We ran hybrid DFT (HSE06) on the F<sub>i</sub>–Ti<sub>Hf</sub> pair in monoclinic HfO<sub>2</sub> in P2<sub>1</sub>/c, No. 14 (charge -2, spin 1/2, about C1 symmetry, nucleus: Hf with 7 O at 2.02 to 2.27 Å, 3.34 Å from the atom with the most spin) (remark: hardly checked against measurements for such a metal; the isotropic part lacks core polarization) and found that its smallest-magnitude principal value of the ¹⁷⁷Hf hyperfine tensor is 3.94 MHz, its principal component of A(¹⁷⁷Hf) with the second-largest magnitude is 4.25 MHz and its hafnium-177 hyperfine interaction tensor eigenvalue farthest from zero is 4.49 MHz.